## Nb4O5 [P42/nmc], Sn substituting for Nb, 1 in 16
r2SCAN+rVV10 results
ΔE_sub: 3.1 eV

## NbRh [P21/m], (010) face, 13.6 Å film
LDA results
work function Φ: 4.8 eV

## MnHgSe2 [P63/mmc], neutral Hg vacancy, 32-atom cell, from the pure elements
r2SCAN results
energy of formation: 0.2 eV

## TaRuCo2 [I4/mmm], (100) face, 5.5 Å film
HSE06 results
calculated band gap: 0.0 eV

## BeZnI4 [C2], S substituting for I, 1 in 24
rVV10 results
remark: doubtful: it relaxed to a cell whose proportions differ from the given one's by over 8%
net spin magnetic moment per cell: 1 Bohr magnetons
max. atomic spin moment ms: 0.363 Bohr magnetons

## LiCl, (110) surface slab, about 12 Å thick, with Cu for the outermost Li
HSE06 results
electron affinity (EA): 3.1 eV

## Mg3CdZn2O6 [C222], neutral Mg self-interstitial, 24-atom cell
r2SCAN results
maximum atomic displacement in the host lattice: 1.339 angstrom

## Mo2S2TeSe [Imm2]
PET-MAD-S 1.6 (machine-learned potential) results
atomic volume: 21 Å3/atom

## KNaO [Cmmm]
PBEsol results
atomic volume: 21 Å3/atom

## ScCu4Al [F-43m], Sn substituting for Al, 1 in 4
r2SCAN results
ΔE_sub: 0.3 eV

## Mn3Co5Ni2 [P4/mmm], (110) surface, 6.9 Å film
BEEF-vdW results
remark: not the ground state
magnetization M: 2.0 μB/atom

## CaZn2Al2, (100) surface slab, about 8 Å thick
r2SCAN results
remark: doubtful
DOS within ~0.2 eV of EF: 0.417 states/eV per atom